Simulation summary

[GAM] CdHg2S3 in Cc (remark: doubtful: the gap is so narrow that the bands may be inverted): hole effective mass (harmonic mean over directions) = 0.117 m_0
[LAK] hexagonal La2O3 in P-3m1, +2% uniaxial strain along [11-20] (remark: doubtful): hole effective mass (harmonic mean over directions) = 2.147 m_0
[OFR2] orthorhombic K2PdS2 in Pbam, #55: hole effective mass (harmonic mean over directions) = 1.340 m_0, relative energy E_rel (reference: Immm structure) = 25.46 meV atom⁻¹
[vdW-DF-cx] C2H3P in Cmc21: hole effective mass (harmonic mean over directions) = 2.277 m_0
[LMBJ] orthorhombic Y2ScGaN4 in Fmmm, #69: hole effective mass (harmonic mean over directions) = 0.466 m_0
[rev-vdW-DF2] cubic SiBr4 in I-43m, #217, pressure: 2 GPa: hole effective mass (harmonic mean over directions) = 1.086 m_0
[rVV10] triclinic C18H10Cl2O2S2 in P-1, #2, pressure: 2 GPa (remark: doubtful): hole effective mass (harmonic mean over directions) = 3.504 m_0
[DFT (PBEsol)] MgAg2SiTe4 in I-42m, -1% uniaxial strain along [110]: hole effective mass (harmonic mean over directions) = 0.203 m_0, E_strain = 0.391 meV atom⁻¹, tension-positive uniaxial stress = -0.406 GPa
[r2SCAN+rVV10] hexagonal SrLiAs in P63/mmc, #194: hole effective mass (harmonic mean over directions) = 0.281 m_0
[rVV10] C4H12Br4FeAs in F-43m, at 1 GPa: hole effective mass (harmonic mean over directions) = 0.916 m_0, largest local spin magnetic moment μ_spin = 3.657 μ_B
[rVV10] monoclinic AlGaSe2 in Cm, #8: hole effective mass (harmonic mean over directions) = 0.245 m_0, Hill shear modulus = 16.70 GPa, VRH-averaged elastic modulus E = 42.42 GPa, ν_H = 0.270
[HISS] MgCoC4N4Se4 in I-4: hole effective mass (harmonic mean over directions) = 4.239 m_0, largest local spin magnetic moment μ_spin = 2.537 μ_B
[optPBE-vdW] monoclinic C2Cl6Zn in P21/c, #14, pressure: 2 GPa: hole effective mass (harmonic mean over directions) = 1.754 m_0
[r2SCAN+rVV10] beta-PbO in Pbcm, +2.4% biaxial strain in the (100) plane (remark: doubtful): hole effective mass (harmonic mean over directions) = 2.153 m_0
[mBJ] orthorhombic Ge2N2O in Cmc21, #36 (remark: doubtful): hole effective mass (harmonic mean over directions) = 1.769 m_0
[DFT (r2SCAN)] tetragonal Cd2GeS4 in I-42m, #121: hole effective mass (harmonic mean over directions) = 0.871 m_0, Hill shear modulus = 14.23 GPa, VRH-averaged elastic modulus E = 37.55 GPa, stiffness matrix element C11 = 49.13 GPa, stiffness matrix element C12 = 22.45 GPa
[DFT (PBEsol)] tetragonal Cs2InI5 in P4/mmm, #123 (remark: doubtful): hole effective mass (harmonic mean over directions) = 0.774 m_0
[r2SCAN+rVV10] hexagonal GeBr2 in P63mc, #186: hole effective mass (harmonic mean over directions) = 1.639 m_0
[DFT-LDA] hexagonal Sc2CuAgO4 in P-6m2, #187 (remark: doubtful): hole effective mass (harmonic mean over directions) = 8.617 m_0
[DFT (r2SCAN)] orthorhombic BaLaAuTe3 in Cmcm, #63: hole effective mass (harmonic mean over directions) = 0.327 m_0
[HSE06+D3] hexagonal Ga2InB3N6 in P-62m, #189 (remark: doubtful): hole effective mass (harmonic mean over directions) = 0.480 m_0
[SG4] Pb3CdSnTe5 in R3m: hole effective mass (harmonic mean over directions) = 0.209 m_0
[DFT-LDA] gahnite (ZnAl2O4), shear strain of +4.5% between the [001] and [110] directions: hole effective mass (harmonic mean over directions) = 0.899 m_0
[mBJ] orthorhombic RbKC2O2 in Cmcm, #63, uniaxial [010] strain of +3% (remark: doubtful): hole effective mass (harmonic mean over directions) = 4.342 m_0
[rVV10] Bi2ScSbTe6 in Pm: hole effective mass (harmonic mean over directions) = 0.169 m_0
[r2SCAN+D4] hexagonal HgO, (10-10)-plane biaxial strain: +1.5%, cell clamped out of plane (remark: doubtful): hole effective mass (harmonic mean over directions) = 2.000 m_0
[mBJ] monoclinic C7H4F2Se in P21/m, #11, pressure: 1 GPa: hole effective mass (harmonic mean over directions) = 0.812 m_0
[revTPSS] tetragonal CaIn2Te4 in I422, #97, under biaxial strain of -3% in the (001) plane: hole effective mass (harmonic mean over directions) = 0.423 m_0
[rev-vdW-DF2] hexagonal WMo3Se8 in P-6m2, #187, under biaxial strain of -1% in the (0001) plane: hole effective mass (harmonic mean over directions) = 1.118 m_0, E_strain = 2.954 meV atom⁻¹, mean in-plane stress σ_∥ (positive = tensile) = -2.233 GPa
[DFT (PBEsol)] rhombohedral Ag6AsPS6 in R3, #146, pressure: 1 GPa: hole effective mass (harmonic mean over directions) = 0.465 m_0
[mTASK] monoclinic Mg2SiO4 in C2/m, #12: hole effective mass (harmonic mean over directions) = 4.053 m_0, median optical transition energy E_med = 16.16 eV
[r2SCAN+D3(BJ)] monoclinic C12H9NOS2 in P21/c, #14, pressure: 1 GPa: hole effective mass (harmonic mean over directions) = 1.627 m_0